germanium (Ge), substitutional Hf, uncharged defect, hafnium relaxed away from the ideal site, effectively an interstitial with an adjacent vacancy
functional: PBEsol
remark: rough, as its electronic state depends on the k-points; the host's gap nearly or wholly closes in this functional; rough, as an atom is too loosely held to be harmonic; sensitive to a small gap between the defect's levels
spring constant for stretching between hafnium and each of the 3 closest germanium atoms adjacent to it or to its initial position: 6.1 eV/Å²
Hf–Ge stretching force constant for the 4th to 6th nearest Ge among the neighbors of Hf and of its initial site: 5.4 eV/Å²
Hf–Ge stretching force constant for the 7th to 9th nearest Ge among the neighbors of Hf and of its initial site: 2.0 eV/Å²
longitudinal spring constant between hafnium and its 10th nearest germanium atom among the neighbors of its relaxed and initial positions: 0.5 eV/Å²